* Cl6NS2Sb (Immm, #71), at 4 GPa: HSE06+D3 calculated bandgap energy 2.4 eV
* ordered Sn0.5Ge0.5Pb3 (Pmm2, #25): DFT (r2SCAN) calculated bandgap energy 0.0 eV